Simulation summary

Crystal & Space group & Functional & E_form [eV per atom] \\
\hline
trigonal CuPo & #164 & DFT-r2SCAN & 0.0 \\
Li2Ag4Te3 & P-3m1 & r2SCAN+D4 & -0.4 \\